DFT results

Q: What does HISS give for VMnAl₂ (space group No. 44)?
A: The V/N is 12.5 A^3/atom.

Q: What does r2SCAN+rVV10 give for Ti₃ReNi₂ (space group No. 123) (uniaxially strained by +3% along [100])?
A: The DOS within ~0.2 eV of EF is 1.025 states/eV per atom, the strain energy per atom is 6.874 meV atom⁻¹ and the uniaxial stress σ (positive in tension) is 5.557 GPa.

Q: What does r2SCAN meta-GGA give for Pb4GeSn3 (space group P-43m)?
A: The lowest optical phonon frequency at Γ (imaginary shown as negative) is 21.67 cm^-1.

Q: What does HSE12+SOC give for Hf₄Nb₄ZnIn (space group No. 65)?
A: The computed band gap is 0.00 eV.